Computed values

compound & space group & case & method & remark & result & experiment \\
\hline
HfTiSi4 & Pmma & (110) surface, 7.6 Å film & r2SCAN+SOC & - & vacuum work function 4.2 eV & - \\
ZrTi$_4$Ir(100) & C2/m, no. 12 & t$_{film}$ = 8.1 Å & PBEsol & - & vacuum work function 3.6 eV & - \\
Ag$_3$TaSSe$_3$ & R3m, no. 160 & magnesium substitutional on silver (MgAg), substituted fraction x = 1/12 & r²SCAN & - & calculated largest spacing between adjacent energy levels near the Fermi level 1.297 eV; calculated electronic gap between occupied and empty levels 0.316 eV & - \\
Ru3Ir & P63/mmc & Ni substituting for Ru, 1 in 18 & GAM & doubtful: it includes the strain energy of another functional's geometry & substitution energy E$_{sub}$ 0.5 eV & - \\
LiH$_3$SO & C2/m, no. 12 & - & HSE06+D3 & - & calculated band gap 5.6 eV & - \\
InAlPAs & Cm, no. 8 & - & PET-OMAD-S (machine-learned potential) & - & V/N 24 Å³/atom & - \\
PdAgZn$_2$(110) & P4/mmm, no. 123 & t$_{film}$ = 6.0 Å & r²SCAN & - & calculated band gap 0.0 eV & - \\
InAlP$_2$ & Cm, no. 8 & - & GW (G0W0 from HSE06) & - & calculated band gap 2.1 eV & Al0.5In0.5P (alloy, F-43m): smallest direct gap 2.61 eV (film, 6e+17 carriers per cm³, p-type cladding layer in laser structure, photoreflectance) \\
Ge$_2$AlTaO$_6$ & - & copper substitutional on germanium (CuGe) in a sheet, substituted fraction x = 1/6 & PBEsol & doubtful & vacuum work function 5.9 eV & - \\
LiTlSe$_2$(110) & I$\bar{4}$2d, no. 122 & t$_{film}$ = 10.5 Å & r²SCAN & - & surface energy per unit area 0.4 J m⁻² & - \\
Zr$_6$RuBi$_2$ & P31m, no. 157 & neutral zirconium-on-bismuth antisite (ZrBi), 27-atom supercell & HSE06 & - & density of states N(E) averaged over approximately E$_F$ ± 0.4 eV 0.727 states/eV per atom & - \\
LuAgTe$_2$(001) & P$\bar{4}$2$_1$m, no. 113 & t$_{film}$ = 9.2 Å & HSE06 & - & calculated smallest direct gap 2.583 eV & - \\
MgPd$_2$Cu & P4/mmm, no. 123 & neutral boron in an interstitial position (B$_{\mathrm{i}}$), relative to the pure elements, supercell of 32 atoms & HSE06 & doubtful: it includes the strain energy of another functional's geometry & ΔE$_f$ 0.4 eV & - \\
B2 cobalt monoaluminide & Pm$\bar{3}$m, no. 221 & scandium substitutional on aluminum (ScAl), substituted fraction x = 1/16 & r2SCAN+SOC & - & density of states N(E) averaged over approximately E$_F$ ± 0.4 eV 0.440 states/eV per atom & - \\
ScPt2Zn2Ga2 & R-3m & (0001) surface, 13.8 Å film & r2SCAN+SOC & - & density of states N(E) averaged over approximately E$_F$ ± 0.2 eV 0.447 states/eV per atom & - \\
Bi2Sb2Te3 & R-3m & (11-20) surface, 6.6 Å film & MS-B86bl & - & vacuum work function 4.4 eV & - \\
Ag$_3$AuSe$_2$ & R32, no. 155 & cadmium substitutional on gold (CdAu), substituted fraction x = 1/4 & r²SCAN & - & unit-cell parameter a 7.350 Å; c-axis lattice parameter 8.633 Å; mean dopant-site bond length (CN = 2) 2.600 Å; change in average atomic volume 0.660 % & - \\
L12 titanium trialuminide(111) & - & t$_{film}$ = 9.1 Å & HSE06 & doubtful & vacuum work function 4.4 eV & - \\
RhIn$_5$ & Pmma, no. 51 & - & PBEsol & - & density of states N(E) averaged over approximately E$_F$ ± 0.4 eV 0.359 states/eV per atom & - \\
Hf$_2$S$_3$Se & Pm, no. 6 & nanosheet, 1L & r2SCAN+rVV10 & - & ionization potential (IP) 6.3 eV & - \\
BaSrCa4P4 & C2/m & - & PET-MAD-S 1.6 (machine-learned potential) & - & Hill-averaged shear modulus G$_H$ 23.46 GPa; VRH-averaged elastic modulus E 58.99 GPa; maximum zone-centre phonon frequency ω$_{max}$ of the modelled cell 271.3 cm⁻¹; mixing energy relative to BaCa$_2$P$_2$ and SrCa$_2$P$_2$ in the P$\bar{3}$m1 structure 5.703 meV/atom; VRH Poisson's ratio 0.257; aggregate compressional wave velocity V$_P$ 5.029 km/s & - \\
Hf$_5$C$_4$N & Immm, no. 71 & - & PBEsol & - & lowest optical-branch frequency at the BZ center (negative for an imaginary mode) 104.4 cm⁻¹ & - \\
cubic Rb2LiHgF6 & Fm-3m & - & r2SCAN-L & - & E$_f$ -2.3 eV atom⁻¹ & - \\
Pb$_3$S$_2$Se(010) & P2$_1$/m, no. 11 & t$_{film}$ = 9.0 Å & HSE06 & doubtful: the cells may differ in a second way, such as a distortion that only some of them made, so their differences needn't come from the stated change & calculated band gap 1.4 eV & - \\
K$_2$PtTe$_2$ & Immm, no. 71 & - & HSE06 & - & V/N 33 Å³/atom & - \\
rhombohedral germanium(II) telluride & - & - & HSE12 & - & calculated largest spacing between adjacent energy levels near the Fermi level 1.036 eV; calculated electronic gap between occupied and empty levels 1.036 eV & optical gap 0.8 eV (crystalline, approximate absorption edge, probably Burstein-shifted above the true gap) \\
delafossite AgAlO2 & R-3m & Ni substituting for Al, 14.3% Ni & LDA+U & - & total magnetic moment per cell 1 Bohr magnetons; maximum local spin moment 1.191 Bohr magnetons & - \\
La$_2$Ir$_3$CuAl$_4$ & C222, no. 21 & neutral aluminum interstitial (Al$_{\mathrm{i}}$), 30-atom supercell & r²SCAN & - & maximum host-atom displacement 1.870 Å & - \\
Sr$_2$CaTcO$_6$ & I4/m, no. 87 & - & LDA & - & density of states N(E) averaged over approximately E$_F$ ± 0.4 eV 0.504 states/eV per atom & - \\
IrGe$_2$ & Fm$\bar{3}$m, no. 225 & - & PET-OMAD-S (machine-learned potential) & without LO-TO splitting & top zone-centre optical mode 185 cm⁻¹ & - \\
Ga$_4$NP$_2$As & Pmm2, no. 25 & neutral missing gallium atom (VGa) (next to 4 P), 32-atom supercell & r²SCAN & - & mean radial shift ⟨Δr⟩ of the defect's first neighbours (negative if inward) -0.214 Å; maximum host-atom displacement 0.272 Å & - \\
LaAu & Pnma & - & rMS-RPBEl & - & density of states N(E) averaged over approximately E$_F$ ± 0.4 eV 0.826 states/eV per atom & - \\